| formula | case | theory | remark | result |
|---|---|---|---|---|
| Cl-covered Si(111) at 10.4 Cl atoms/nm², starting from the clean (2×2) reconstruction with adatoms and rest atoms | removal of one surface atom as SiCl4(g), lateral cell area of 1.53 nm² | rev-vdW-DF2//r2SCAN+rVV10 | not checked against measurements; a rebuilt layer, which a real surface needn't reach; an upper bound | removal energy (at the easiest site found, with any ligands taken from the surface) 1.27 eV |
| gaseous MoO2(NH2)2 | name: diamidodioxomolybdenum | G0W0@ωB97X-D3(BJ)//ωB97X-D3(BJ) | not checked against measurements | binding energy of occupied level 1 (counted from the highest, with levels of like energy grouped) 9.9 eV; binding energy of occupied level 2 (counted from the highest, with levels of like energy grouped) 10.9 eV; binding energy of occupied level 3 (counted from the highest, with levels of like energy grouped) 11.1 eV; binding energy of occupied level 4 (counted from the highest, with levels of like energy grouped) 11.9 eV; binding energy of occupied level 5 (counted from the highest, with levels of like energy grouped) 12.8 eV; binding energy of occupied level 6 (counted from the highest, with levels of like energy grouped) 13.1 eV |
| otherwise passivated Si(001)-(2×1):Cl surface | reaction F* + H* → HF(g) (recombinative desorption) at the two atoms of one dimer (Si-F and Ge-H), periodic cell with a 2.36 nm² cross section | rev-vdW-DF2//r2SCAN+rVV10 | not checked against measurements | reaction energy (to the separated products) 2.46 eV; reaction energy (to the adsorbed products, before desorption) 2.12 eV; desorption energy of the gaseous product 0.34 eV |
| the aqueous cleavage of the Ga-N bond of Ga(OH)F(H2O)-NHGa(OH)2(H2O) (a cluster model of GaN) by OH⁻ | 3 further explicit waters, etchant at 1 mol/L, hydrolysis | PBE0-D3(BJ)/SMD//B3LYP-D4 | this method missed its lab check; includes the metal's uptake of water; the metal may hold too few waters; forms with a further bridge, which can be much lower, were left out | Gibbs energy of the reactant complex relative to the separated reactants (25 °C) -48.0 kJ/mol; Gibbs energy of the transition state relative to the separated reactants (Ga-N breaks, 25 °C) 8.3 kJ/mol; Gibbs energy of the product complex relative to the separated reactants (25 °C) -58.1 kJ/mol |
| rutile TiO2 with 1 La for Ti and 1 V for Ti in 16 formula units | lowest arrangement found, stress-free, space group P1 | r2SCAN+rVV10 | not checked against measurements; the rutile cell is partly reconstructed; the rutile cell can't hold a distortion that may lower it | share of O in the valence band edge 0.97; share of V in the conduction band edge 0.45; share of Ti in the conduction band edge 0.44; share of O in the conduction band edge 0.11 |
| an O vacancy with added H near the interface of amorphous SiO2 on β-Ga2O3(-201) | 1.0 Å into the β-Ga2O3 from interface 1 | DFT-r2SCAN | one site in one model; the passivant doesn't stay bonded at the defect; a nearby site is lower; a lower state of another sort isn't counted; includes a wider rearrangement of the stack; its depth differs with its charge; the same calculation in HSE06 missed its lab check | transition level above valence band of β-Ga2O3 (+3/+1) 1.49 eV |
| indium zinc oxide (amorphous, 1 In per 2 Zn) | Zn atom (bonded to 5 O at 1.96 to 2.49 Å), pristine, quenched model 3 | r2SCAN with semicore states | such values missed their lab check; a learned potential made the glass | quadrupole coupling C_Q of ⁶⁷Zn -11.9 MHz |
| interstitial H near the interface of SiO2 on the polar faces of Al0.25Ga0.75N | 1.5 Å into the amorphous SiO2 from interface 1, the metal face, (0001), of Al0.25Ga0.75N against SiO2, bonded to 1 N at charge +1, bonded to 1 Al at charge -1 | TASK | one site in one model; the H stays a proton, with its electrons on the stack's own atoms; its depth differs with its charge; the same calculation in HSE06 missed its lab check | effective correlation energy U (charge 0) -2.19 eV |